When a lone O ad-atom on Pt(100) is calculated with r²SCAN+rVV10, the shortest distance to an Pt atom at the most stable adsorption site is 1.92 Å, the height above the topmost atom of the clean surface at the most stable adsorption site is 1.35 Å, the Bader charge in the most favourable adsorption site is -0.69 e and the absolute value of the Hirshfeld-projected spin moment on the adatom, most stable site is 0.23 μB.